Simulation summary

[DD-RSH-CAM] monoclinic ZrO₂ (P2₁/c), substitutional Ru impurity at the Zr site (remark: a further charge may be stable): lowest stable charge = -4 e
[r2SCAN with HSE06 band edges] 4H-SiC, substitutional Re impurity at the Si site, at the 2b Wyckoff position with 4 C nearest neighbours, average distance 1.89 Å: lowest stable charge = -1 e
[r2SCAN+rVV10 with HSE06 band edges] ZnTe (F-43m), interstitial N (remark: a lower state may be missing; a charge may not be stable): lowest stable charge = -3 e
[HSE06] wurtzite GaN, substitutional Co impurity at the Ga site (remark: this method missed its lab check): lowest stable charge = -1 e